Computed values

According to r²SCAN, a Hf-on-Nb substitution in KNaLaNbO5 [P4/nmm, No. 129] (site fraction 1/4) (remark: doubtful) has a substitution energy of 1.44 eV.